bare Cu(100) substrate, ordered monolayer of the alcohol C12H26O (R-OH → RO* + ½ H2, R = dodecyl), 5.26 molecules/nm², 2 per cell by r2SCAN+rVV10 on rev-vdW-DF2 geometries (remark: not checked against measurements) => reaction energy per molecule relative to the uncoated surface and gas-phase molecules (negative = favorable) -1.60 eV, bare-substrate work function 4.66 eV
amorphous Al₂O₃ with a surface OH density of 7.2 nm⁻², O atom (bonded to C and Si; accepting an H bond from O) of intact adsorbed SiPh(OMe)3, at a coverage of 0.45/nm² by HSE06 ΔSCF on r2SCAN+rVV10 geometries (remark: not checked against measurements; one small patch, and a learned potential made the glass; the surface is metastable, as it has a lower form) => core-level O 1s binding-energy shift (relative to O bonded to C and Si in gaseous SiPh(OMe)3) 0.42 eV
single Bi adatom on Cl-terminated Si(111) (one Cl per surface Si atom) by rev-vdW-DF2 (remark: the same calculation in r2SCAN+rVV10 missed its lab check on barriers; a barrier under about 0.01 eV isn't resolved; the adatom is metastable, as it's lower once it enters or rearranges the surface) => adatom migration barrier for hopping in the most favorable direction 0.008 eV
protonolysis reaction WO₂(OH)Cl(g) + H₂O(g) → WO₂(OH)₂(g) + HCl(g) by transition-state theory with Eckart tunneling on CCSD(T)//ωB97X-D3(BJ) (remark: the same calculation in ωB97M-V missed its lab check on rates; its basis overbinds saddles with such heavy atoms, so the barrier is probably too low) => log10 k at 100 °C (high-pressure limit, k in cm³ molecule⁻¹ s⁻¹) -19.6, log10 k at 200 °C (high-pressure limit, k in cm³ molecule⁻¹ s⁻¹) -18.4, log10 k at 300 °C (high-pressure limit, k in cm³ molecule⁻¹ s⁻¹) -17.6, log10 k at 400 °C (high-pressure limit, k in cm³ molecule⁻¹ s⁻¹) -16.9
ZrO₂ in the polar orthorhombic Pca2_1 phase, epitaxially strained to the (101) plane of the polar phase at +1% biaxial strain, in its own lowest-energy orientation by HSE06 on r2SCAN+rVV10 geometries (remark: not checked against measurements) => energy relative to the polar orthorhombic Pca2_1 film -0.6 meV per formula unit
atomic sulfur incorporated interstitially just below the Si-terminated (011) facet of IrSi, lattice setting b < a < c, 1.3 × 10¹⁴ S atoms/cm², most stable site at depth ≤ 2.15 Å by BEEF-vdW on rescaled rev-vdW-DF2 geometries (remark: the same calculation in rev-vdW-DF2 missed its lab check on pure metals; metastable, as a structure with a displaced host atom lies over 1 eV lower) => S incorporation energy referenced to gaseous H₂S minus H₂ (negative means exothermic) 2.87 eV, energy relative to adsorbed S 3.93 eV
β-Si₃N₄ in P6₃/m, Cd-for-Si substitution, charge q = 0, electron spin 1, symmetry ≈ Cs by PBEsol on HSE06 geometries => total spin population on the Cd atoms 0.04 electrons, total spin population on the N atoms 1.93 electrons, total spin population on the Si atoms 0.03 electrons
reaction Pt(CH3)2(cod)(g) + 5/2 chd(g) → Pt(s) + 7/2 C6H6(g) + C2H4(g) + C2H2(g) + 11/2 H2(g), chd: 1,3-cyclohexadiene, cod: 1,5-cyclooctadiene by ωB97M(2) with measured sublimation enthalpies (remark: the same calculation in ωB97M-V missed its lab check) => heat of reaction at 298 K (ΔH) 2.11 eV
AlF₂(H₂O)–OAl(OH)₂(H₂O) + H₃O⁺(aq) (Al–O acid hydrolysis, Al₂O₃ cluster model), reactants plus 3 explicit H2O, etchant conc. 1 M, hydrolysis route by ωB97M-V/C-PCM//B3LYP-D4 (remark: this method missed its lab check; the change with temperature is unreliable; the metal has fewer neighbors than in many solids, so may react far more easily than its film; the metal may hold too few waters; ωB97M-V's barriers on metals are below measured ones; forms with a further bridge, which can be much lower, were left out) => lg(k/s⁻¹) per bond from Eyring theory at 80 °C and c(etchant) = 1 mol/L 6.8, lg(k/s⁻¹) per bond from Eyring theory at 160 °C and c(etchant) = 1 mol/L 8.0
amorphous Ga-Zn oxide (Ga:Zn = 1:5), O atom (bonded to 1 Ga and 2 Zn; 3.79 Å from the defect) at interstitial H (charge -1; as a hydroxyl; nearest metals Ga at 2.2 Å, Ga at 2.5 Å, Zn at 2.6 Å, Zn at 2.6 Å and Zn at 2.9 Å) by HSE06 on r2SCAN geometries (remark: such values missed their lab check; a learned potential made the glass; it may ionize in a larger cell; metals trap two of the electrons, and in HSE06 such forms are almost never as stable as charge +1) => ¹⁷O QCC (C_Q) -4.96 MHz
bare, unpassivated (101̄0) GaN, C atom (bonded to 3 H and Al; one of 2 alike) of intact adsorbed AlMe2Cl, at a coverage of 1.01/nm² by PBEsol ΔSCF on r2SCAN+rVV10 geometries (remark: its lab check passed, but had no case like this; at best metastable, as a reacted form is lower) => C 1s core-level binding energy (CLBE, from the surface's pre-adsorption vacuum level, aligned to one measured peak) 287.90 eV
RhSi in Pnma, K-for-Rh substitution by RPBE on r2SCAN geometries (remark: not checked against measurements) => solution energy of K relative to bulk K and bulk Rh 6.04 eV
a-In–Ga–Zn–O with cation ratio In:Ga:Zn = 10:1:1, In atom (bonded to 5 O; 2.94 Å from the defect) at an O vacancy with one H 2.6 Å away (charge -1; as H on metal; the missing O was bonded to 3 In; the metals nearest to the vacant site are In at 1.9 Å, In at 2.2 Å, In at 2.3 Å, In at 2.9 Å and Zn at 3.2 Å) by HSE06 on r2SCAN geometries (remark: such values missed their lab check, which had only other elements; a learned potential made the glass; it may ionize in a larger cell; metals trap two of the electrons, and in HSE06 such forms are almost never as stable as charge +1) => indium-115 quadrupolar coupling C_Q -194 MHz
free-standing 2H-MoSe₂ monolayer with C replacing one Se atom and a neighbouring Se atom missing from the same plane by HSE (remark: may be a broken-symmetry spin state; such sites, shapes and spins missed their lab check) => μ_spin, net, at charge -2 0.0 μB
dried amorphous SiO2, with strained, exposed Si and 1.4 free OH per nm², reaction O-H* + SiH3(NiPr2) → O-SiH3* + HNiPr2 (first ligand exchange), 1.45 nm² cell by r2SCAN+rVV10 (remark: one patch of a glass that a learned potential made; so low a frequency is only rough) => lower bound for the imaginary frequency ν‡ at the saddle point 57 cm^-1
first saddle point along the In–P bond-breaking path for In(OH)₂(H₂O)-PH₂ (InP cluster model) + H2O in the aqueous phase, no further explicit waters, etchant at 1 mol/L, hydrolysis; at this point: 2 H transfers by B3LYP-D4/C-PCM => In-P bond distance (bond to the leaving group) 2.545 angstrom, imaginary frequency magnitude 1278 cm^-1
bilayer of H-MoSTe (S-Mo-Te from the bottom) on H-MoSTe (Te-Mo-S from the bottom) midway between AbA BcB and AbA CaC stacking, atomic planes listed from the bottom, A/B/C for anions and a/b/c for cations by r2SCAN+rVV10 (remark: not checked against measurements) => total energy referenced to the AbA BcB-stacked structure 17.85 meV per unit cell, interlayer distance between facing atomic planes 3.102 angstrom
fcc Rh Σ9 (221)[11̄0] symmetrical tilt grain boundary with Ru impurity, solute concentration at the boundary of 1 atom/0.87 nm² by r²SCAN (remark: not checked against measurements; the host has moments that may be an artifact) => energy change on moving the solute from a substitutional site in bulk Rh to its most stable site on either fracture surface -0.10 eV
diamond(100)-(2×1), with one H on each dimer atom, etch step (*C)2(*CH)CH + HF(g) + HF(g) → (*C)2(*CH)CF + HF(g) + H2(g) (HF replacing H, with a second HF as the proton's relay), 1.01 nm² cell by r2SCAN+rVV10 (remark: its k-points omit Γ, so the gap may be too wide) => slab HOMO energy vs. vacuum before the reaction step -4.66 eV, lowest unoccupied orbital energy of the initial slab on the absolute vacuum scale -0.30 eV, slab HOMO energy vs. vacuum after reaction, with any gas-phase product removed -4.96 eV, lowest unoccupied energy level of the slab relative to vacuum after the reaction step and removal of any gaseous product -0.58 eV
SiH₃Cl adsorbed on Cl-precovered (9.1 nm⁻²) Si-terminated NbSi₂(101̄2), slab area 1.53 × 10⁻¹⁴ cm² per cell by rev-vdW-DF2 (remark: the surface itself rearranges; the layer rearranges into a lower form than its reference; an adsorbed state may be short-lived; the layer has a lower arrangement that the search missed; the search may have missed a lower arrangement of the layer; may include a further rebuilding of the surface) => net charge of the adsorbed species by Bader analysis 0.01 e, adsorbate-induced work function change -0.12 eV, wavenumber of the stiffest harmonic adsorbate mode 2198 cm^-1
(110) surface of aluminum, initially bare, with 6.7 chlorine atoms added per square nanometer, recoil ejection of Al from the surface, kick along the outward normal to the Al atom, which has 7 Al-Al and 2 Al-Cl bonds to the surface and lies 2.08 Å below the highest atom, 0.90 nm² cell at 0 K, one trajectory after a recoil of 8.192 eV, the departing fragment being the kicked atoms with any ligands that hung on them, less any that have broken away by r2SCAN molecular dynamics => F_max, restoring force on the departing fragment 7.84 eV/Å, upward displacement of the departing fragment at the peak retarding force 1.07 angstrom
Co(acac)2(g) + CH₃OH(g) → Co(CH₃O)(acac)(g) + Hacac(g), Hacac: acetylacetone (enol), acac: acetylacetonate by PW6B95-D3(BJ)//ωB97X-D3(BJ) (remark: the same calculation in ωB97M-V missed its lab check on transition metals' reaction enthalpies) => H(products) − H(reactants) at 298 K 120.6 kJ mol⁻¹
amorphous In-Zn mixed oxide with a molar In-to-Zn ratio of 5:1, In atom (with a share of the trapped electrons; neighbours O at 2.13, 2.25, 2.26 and 2.40 Å; nearest metal In at 2.89 Å; 1.94 Å from the defect) at an O vacancy with one H 3.7 Å away (charge -1; as H on metal; the missing O was bonded to 3 In; the metals nearest to the vacant site are In at 1.9 Å, In at 2.0 Å, In at 2.4 Å, In at 2.7 Å and Zn at 4.0 Å) by r²SCAN (remark: such values missed their lab check, which had only other elements; a learned potential made the glass; the structure isn't a minimum in HSE06; it may ionize in a larger cell; metals trap two of the electrons, and in HSE06 such forms are almost never as stable as charge +1) => indium-115 quadrupolar coupling C_Q -221 MHz, quadrupolar asymmetry parameter ηQ 0.81
amorphous Ga-Zn mixed oxide with a molar Ga-to-Zn ratio of 1:2, Ga atom (neighbours O at 1.85, 1.92, 1.94, 2.05 and 2.08 Å; nearest metal Ga at 2.79 Å; 5.01 Å from the defect) at an O vacancy holding one H (charge 0; as H on metal; the missing O was bonded to 4 Zn; nearest metals Zn at 1.5 Å, Zn at 1.6 Å, Zn at 1.8 Å, Zn at 2.4 Å and Zn at 3.5 Å) by LAK on r2SCAN geometries (remark: a learned potential made the glass; this form is never the stable one in HSE06) => s-like net spin within the atom's PAW radius 0.002 electrons, on-site p spin magnetisation within the PAW radius 0.002 electrons, d component of the site-projected spin magnetisation (PAW sphere) 0.001 electrons
θ_O = 0.5 ML on Mo(110), threefold hollow sites, (2×1), gain peak (mostly the up-and-down vibration of H bonded to three Mo) in the infrared difference spectrum (after less before, reacting groups only, field normal to the surface, 20 cm-1 line width) of the step H2O → OH* + H* (H2O dissociates at a bond to H), computational cell 1.1 nm² in area by r2SCAN+rVV10 (remark: not checked against measurements; the product may have lower forms) => ΔIIR gained per cell (equal-height single line) 2.4 km/mol
bare β-Ga2O3(010), surface Ga atom (bonded to 3 O, and to Cl of the adsorbate; 0.2 Å below the adsorbate-free surface's top heavy atom) beside reacted HCl (split into Cl (on Ga) and H (on O)), coverage 0.73 per nm² by HSE06 ΔSCF on r2SCAN+rVV10 geometries (remark: its lab check passed, but had no case like this; the surface is metastable, as it has a lower form; other products may be lower) => Ga 2p3/2 chemical shift referenced to the substrate's own Ga 2p3/2 line -0.05 eV
a regular O atom near the interface of Al2O3 on cation-terminated In0.5Ga0.5As(001), 0.6 Å into the amorphous Al2O3 from interface 1, the upper cation-terminated (001) face of In0.5Ga0.5As against Al2O3, total charge +1, reaction: H in a bond of the channel → H on the interface's O by HISS + transition-state theory with a kT/h prefactor (remark: one path at one site in one model; the bonds that change differ from those named; not checked against measurements) => log10 of the backward rate constant in s⁻¹, including ZPE correction, at 125 °C 1.0, log10 of the backward rate constant in s⁻¹, including ZPE correction, at 400 °C 6.1
amorphous Ga-Zn mixed oxide with a molar Ga-to-Zn ratio of 1:1, H atom (neighbours Zn at 1.60 Å (which has 3 O), Zn at 1.67 Å (3 O); nearest O at 2.65 and 2.68 Å) at interstitial H (charge -1; as H on metal; nearest metals Zn at 1.6 Å, Zn at 1.7 Å, Ga at 2.8 Å, Ga at 3.3 Å and Zn at 3.4 Å) by LAK on r2SCAN geometries (remark: such values missed their lab check, which had only other elements; a learned potential made the glass; usually not the lowest form at this charge; includes a lasting rearrangement of the glass) => NQCC C_Q for ²H 0.061 MHz, quadrupolar asymmetry parameter ηQ 0.60
ordered Hf₀.₅Zr₀.₅O₂ in Pc, Sr-for-Hf substitution, polar orthorhombic phase, Hf and Zr in alternate (001) planes, charge -1, spin 1/2, about C1 symmetry, nucleus: Sr with 8 O at 2.32 to 3.06 Å, part of the defect, 2.34 Å from the atom with the most spin by PBEsol on HSE06 geometries (remark: this charge is never the stable one) => CQ(⁸⁷Sr) -53.8 MHz, integrated spin magnetization in the atom's Voronoi volume 0.021 electrons
Ruddlesden-Popper Sr4Ti3O10 with 1 La for Sr and 1 Na for Sr in 2 formula units, lowest arrangement found, stress-free, space group P1, the ideal Ruddlesden-Popper cell's axes a ≤ b by LDA (remark: not checked against measurements; the Ruddlesden-Popper cell can't hold tilts that may lower it; the cell is polar, so this may be a frozen ferroelectric's response; includes local shifts around the defects) => ionic dipole moment per unit volume from formal charges 4.1 μC cm⁻²
rutile GeO₂ in P4₂/mnm, complex of an O-site vacancy and a Si-for-Ge substitution, charge +2, C2v symmetry, local vibrational mode: the only one, mainly a stretch of O-Si by HSE06 at r2SCAN's lattice (remark: its lab check passed, but had no case like this) => harmonic frequency ω 957 cm^-1
reaction Ru(EtCp)2(g) + 31/2 O2(g) → Ru(s) + 14 CO2(g) + 6 H2(g) + 3 H2O(g) by optB88-vdW//rev-vdW-DF2 (remark: this method missed its lab check, putting depositions too far uphill) => reaction energy from total electronic energies -61.84 eV, ΔG_rxn (200 °C, each gas at 1 bar) -66.11 eV, ΔG_rxn (300 °C, each gas at 1 bar) -66.85 eV, ΔG_rxn (400 °C, each gas at 1 bar) -67.62 eV